Computed values

At the DFT (PBEsol) level, the (110) facet of half-Heusler ZrNiSn (F-43m, cubic) (film thickness 10.7 Å) shows a work function φ of 4.1 eV.
According to DFT (PBE), a (10-10) film of PdTe2 (about 10 Å thick, with S for the outermost Te) has a work function φ of 5.4 eV.
According to DFT-LDA, a 2D sheet of Ni2SeTe (P4mm, tetragonal) (2 layers thick) (remark: doubtful) has a work function φ of 5.1 eV.
According to vdW-DF-cx, a 2D sheet of ZnGeSb2 (P-4m2, tetragonal) (3 layers thick) has a work function φ of 4.3 eV.
According to DFT (PBE), the (100) facet of W2Mo (Cmmm, orthorhombic) (film thickness 9.0 Å) has a work function φ of 4.7 eV.
At the DFT (PBE) level, the (110) surface of Ni3Sn4 (C2/m) (7.8 Å film) shows a work function φ of 4.4 eV.
At the RPBE level, the (110) facet of RuCoSi2 (P4/mmm, tetragonal) (film thickness 8.1 Å) shows a work function φ of 4.5 eV.
At the DFT (PBE) level, the (110) facet of Fe2CoPd (P4/mmm, tetragonal) (film thickness 7.8 Å) shows a work function φ of 4.6 eV.
At the DFT (r2SCAN) level, the (100) facet of PtNi3Al4 (Cmmm, orthorhombic) (film thickness 14.6 Å) shows a work function φ of 4.3 eV.
At the DFT-LDA level, a 2D sheet of SnCuO2 (P4mm, tetragonal) (layer count 1) (remark: doubtful) shows a work function φ of 5.2 eV.
At the DFT (PBEsol) level, the (100) facet of orthorhombic NiGe (Pnma, orthorhombic) (film thickness 5.3 Å) shows a work function φ of 4.5 eV.
According to DFT (PBE), the (010) facet of WIrO4 (Cmmm, orthorhombic) (film thickness 10.0 Å) has a work function φ of 4.7 eV.
At the DFT (PBE) level, the (100) facet of Al2Cu (C2/m, monoclinic) (film thickness 20.1 Å) shows a work function φ of 4.2 eV.
According to DFT (PBEsol), a (11-20) film of CoPd (about 8 Å thick, with Pt for the outermost Pd) has a work function φ of 5.1 eV.
At the DFT (PBEsol) level, a 2D sheet of TaWS2Se2 (Pm, monoclinic) (2 layers thick) (remark: doubtful) shows a work function φ of 5.6 eV.
According to DFT (PBE), the (100) facet of TaWMo (Fmm2, orthorhombic) (film thickness 6.4 Å) has a work function φ of 4.0 eV.
According to DFT-LDA, the (110) facet of Cr2In (I4/mmm, tetragonal) (film thickness 10.6 Å) has a work function φ of 4.8 eV.
According to DFT (PBE), the (11-20) surface of InGa2Al2Sb5 (R3m) (6.6 Å film) (remark: doubtful) has a work function φ of 4.7 eV.
According to revPBE, the (010) facet of HfTiGe2 (P21/m, monoclinic) (film thickness 11.4 Å) has a work function φ of 3.6 eV.
According to DFT-LDA, the (100) facet of SnBi (I-4m2, tetragonal) (film thickness 18.6 Å) has a work function φ of 4.3 eV.
At the DFT (PBEsol) level, the (100) facet of WTiO4 (Pmma, orthorhombic) (film thickness 3.9 Å) shows a work function φ of 4.5 eV.
According to DFT (r2SCAN), the (100) facet of D023 ZrAl3 (I4/mmm, tetragonal) (film thickness 4.0 Å) has a work function φ of 4.0 eV. Experiment gives ZrAl3 (phase not stated) a work function of 3.31 eV (1400 K, approximate).
At the DFT (PBE) level, the (10-10) facet of Ti2NbCN2 (P-3m1, trigonal) (film thickness 10.6 Å) shows a work function φ of 3.8 eV.
At the AM05 level, the (001) facet of bcc Fe (Im-3m, cubic) (film thickness 11.2 Å) shows a work function φ of 3.5 eV. Experimentally, it has a work function of 4.68 eV (bcc, single crystal, (001) face).
According to optB88-vdW, the (010) facet of MgSb2 (P21/m, monoclinic) (film thickness 10.1 Å) has a work function φ of 3.9 eV.
According to RPBE, the (0001) surface of Ag3As (P63/mmc) (7.2 Å film) has a work function φ of 4.5 eV.
At the WC level, the (11-20) facet of SrAu2 (P6/mmm, hexagonal) (film thickness 9.6 Å) shows a work function φ of 3.3 eV.
According to DFT (r2SCAN), the (110) facet of ZrTaC2 (P4/mmm, tetragonal) (film thickness 4.6 Å) has a work function φ of 2.9 eV.
At the r²SCAN+D3(BJ) level, a (11-20) thin film of Ag (approximately 7 Å thick, with Au on the outermost Ag sites) (remark: doubtful) shows a work function φ of 4.9 eV.
According to DFT (PBE), the (11-20) surface of PdInSn (P3m1) (3.4 Å film) has a work function φ of 4.2 eV.
According to DFT (PBEsol), the (11-20) surface of PbSiGe2 (R3m) (8.5 Å film) has a work function φ of 4.5 eV.
According to DFT (PBEsol), the (110) facet of L21 Ru2TiSn (film thickness 4.4 Å) has a work function φ of 4.5 eV.